r²SCAN+rVV10 run on α-cristobalite SiO2(101) with 4.9 single silanols per nm², reaction Mg-O-H* + Zr(NMe2)4 → Mg-O-Zr(NMe2)3* + HNMe2 (next cycle's ligand exchange; following O-H* + MgCp2 → O-Mg(C5H5)* + CpH and then O-Mg(C5H5)* + H2O → O-Mg(OH)* + CpH; the grafted Mg is bonded to two O and one OH of the surface), 1.63 nm² cell (remark: not checked against measurements; includes a rearrangement of the surface; the starting surface has a lower form) finished: pre-reaction adsorption energy (negative = energetically favorable) = -2.01 eV